Simulation summary

r2SCAN gives YMnIr$_{2}$Al in I$\bar{4}$m2 (remark: not the ground state) a V/N of 18.0 Å^3/atom.
PBEsol+DMFT predicts that VN2S6 in R3 has a maximum dynamically screened moment of a d shell in the paramagnetic state of 0.157 μ_B, a maximum short-time (τ = 0) d-shell moment of 1.783 μ_B and a quasiparticle mass enhancement of 1.065.
PBEsol predicts that TiFePt$_{2}$ in Fmmm has a net spin moment of 0.60 μB per atom.
SevenNet-l3i5 (machine-learned potential) predicts that LaGe (lanthanum monogermanide) in Pnma has a ΔE$_{f}$ of -0.86 eV per atom.
LDA gives AgCl$_{3}$ in R$\bar{3}$m (remark: doubtful: it relaxed to a cell whose proportions differ from the given one's by over 8%) a ΔE$_{f}$ of -0.39 eV per atom.
HSE06 gives NbWV$_{2}$Ge$_{2}$ in P4mm (remark: without LO-TO splitting) a highest phonon wavenumber at q = 0 (without LO–TO splitting) of 350 cm⁻¹.
TASK gives YInSi$_{2}$O$_{7}$ in C2 an electron effective mass m* of 0.57 m_0.
revTPSS gives Y$_{6}$Sb$_{3}$AsSe$_{2}$ in C2 (remark: doubtful: it includes the strain energy of another functional's geometry) a ΔE$_{f}$ of -1.57 eV per atom.
r²SCAN+D3(BJ)-ATM gives InAlWO6 in No. 163 (+3% biaxial strain in the (0001) plane, other dimensions held) an E(ε) − E(0) of 29.60 meV atom⁻¹ and a half-trace of the in-plane stress tensor (compression negative) of 13.56 GPa.
rSCAN predicts that BaAgZnAs$_{2}$ in I$\bar{4}$m2 has a DOS within ~0.2 eV of E$_{F}$ of 0.395 states/eV per atom.
r²SCAN+SOC gives HfTeH$_{2}$ in R3m a calculated smallest direct gap of 0.946 eV.
PBEsol gives AlBAs$_{2}$ in R3m (+2% biaxial strain in the (0001) plane, other dimensions held) an E(ε) − E(0) of 8.626 meV atom⁻¹ and a half-trace of the in-plane stress tensor (compression negative) of 3.798 GPa.